Computed values

Crystal	Space group	Method	Result
Nd2W2O7(TeO3)2	P-1, triclinic	r²SCAN	elastic constant (C24) -6.6 GPa; elastic constant (C25) 3.0 GPa; elastic constant (C26) -1.0 GPa; elastic constant (C34) 6.6 GPa; elastic constant (C35) -1.2 GPa; elastic constant (C36) -1.9 GPa
C6H4CoN4O2	P2_12_12_1, orthorhombic	r2SCAN+rVV10	elastic constant (C11) 19.5 GPa; elastic constant (C12) 13.5 GPa; elastic constant (C13) 11.6 GPa; elastic constant (C22) 13.2 GPa; elastic constant (C23) 13.0 GPa; elastic constant (C33) 94.1 GPa
C18H22N4O8	P-1, triclinic	r2SCAN+rVV10	elastic constant (C45) -0.3 GPa; elastic constant (C46) -1.8 GPa; elastic constant (C56) 0.6 GPa
Y2CuAl3	Cm, monoclinic	r²SCAN	elastic constant (C44) 67.9 GPa; elastic constant (C55) 42.9 GPa; elastic constant (C66) 67.2 GPa; elastic constant (C15) -1.7 GPa; elastic constant (C25) 7.6 GPa; elastic constant (C35) 1.1 GPa
RuN2	Pnnm, orthorhombic	r²SCAN	elastic constant (C11) 644 GPa; elastic constant (C12) 158 GPa; elastic constant (C13) 238 GPa; elastic constant (C22) 793 GPa; elastic constant (C23) 77.2 GPa; elastic constant (C33) 472 GPa
BaCu2Si2	Cmcm, orthorhombic	r²SCAN	elastic constant (C44) 40.8 GPa; elastic constant (C55) 8.1 GPa; elastic constant (C66) 30.4 GPa
YPdSi2	Pnma, orthorhombic	r²SCAN	elastic constant (C11) 194 GPa; elastic constant (C12) 97.2 GPa; elastic constant (C13) 73.9 GPa; elastic constant (C22) 209 GPa; elastic constant (C23) 79.2 GPa; elastic constant (C33) 198 GPa
SbS2	C2/m, monoclinic	r2SCAN+rVV10	elastic constant (C46) -8.3 GPa